We ran LAK with a full core hole on r²SCAN geometries on an O atom (neighbours Ga at 1.83 Å (which has 4 O), In at 2.14 Å (6 O), In at 2.14 Å (5 O)) in amorphous InGaZnO4 of low density (4.75 g/cm³) (defect-free, quenched sample 2, 1 eV broadening, energy scale calibrated to ZnO's measured peak) (remark: such values missed their lab check; a learned potential made the glass) and found that its onset energy of the oxygen K-edge NEXAFS spectrum at the 0.25 Mb level is 531.43 eV, its normalized first moment of the O K-edge XAS spectrum over 528–548 eV is 538.55 eV, its position of the 1st of 3 absorption peaks at the O K edge is 533.3 eV, its E_peak (O K-edge XAS, 2nd of 3 peaks) is 539.2 eV and its energy position of peak 3 of 3 in the O K-edge absorption spectrum is 542.8 eV.
When an O atom (of a hydroxyl; neighbours Ga at 2.03 Å (which has 5 O), Ga at 2.05 Å (5 O), Zn at 2.22 Å (5 O); H at 0.981 Å; 0.98 Å from the defect) at interstitial H (charge +1; as a hydroxyl; nearest metals Ga at 2.4 Å, Ga at 2.4 Å, Zn at 2.4 Å, Ga at 2.7 Å and Zn at 2.9 Å) in amorphous In-Ga-Zn oxide (In:Ga:Zn = 1:2:1) (1 eV broadening, energy scale calibrated to ZnO's measured peak) is calculated with LAK with a full core hole on r²SCAN geometries (remark: such values missed their lab check; a learned potential made the glass), the onset energy of the oxygen K-edge NEXAFS spectrum at the 0.25 Mb level is 533.70 eV, the normalized first moment of the O K-edge XAS spectrum over 528–548 eV is 539.65 eV, the position of the 1st of 3 absorption peaks at the O K edge is 536.7 eV, the E_peak (O K-edge XAS, 2nd of 3 peaks) is 539.2 eV and the energy position of peak 3 of 3 in the O K-edge absorption spectrum is 541.5 eV.
When an O atom (neighbours In at 2.17 Å (which has 5 O), In at 2.17 Å (5 O), In at 2.19 Å (6 O), In at 2.31 Å (6 O)) in a-InGaO (In:Ga = 1:1) (defect-free, quenched sample 4, 1 eV broadening, energy scale calibrated to ZnO's measured peak) is calculated with r²SCAN with half a core hole (remark: such values missed their lab check; a learned potential made the glass), the onset energy of the oxygen K-edge NEXAFS spectrum at the 0.25 Mb level is 531.37 eV, the normalized first moment of the O K-edge XAS spectrum over 528–548 eV is 538.42 eV, the position of the 1st of 2 absorption peaks at the O K edge is 532.9 eV and the E_peak (O K-edge XAS, 2nd of 2 peaks) is 539.8 eV.
When an O atom (neighbours In at 2.09 Å (which has 5 O), In at 2.13 Å (4 O), Zn at 2.17 Å (4 O), In at 2.39 Å (5 O); 1.39 Å from the defect) at an O vacancy (charge +2; the missing O was bonded to 4 In; nearest metals In at 2.1 Å, In at 2.4 Å, In at 2.6 Å, In at 2.6 Å and Zn at 3.4 Å) in amorphous mixed oxide of indium, gallium and zinc in the atomic proportions 10:1:1 (1 eV broadening, energy scale calibrated to ZnO's measured peak) is calculated with r²SCAN with half a core hole (remark: such values missed their lab check; a learned potential made the glass), the onset energy of the oxygen K-edge NEXAFS spectrum at the 0.25 Mb level is 531.43 eV, the normalized first moment of the O K-edge XAS spectrum over 528–548 eV is 537.94 eV, the position of the 1st of 2 absorption peaks at the O K edge is 534.0 eV and the E_peak (O K-edge XAS, 2nd of 2 peaks) is 537.2 eV.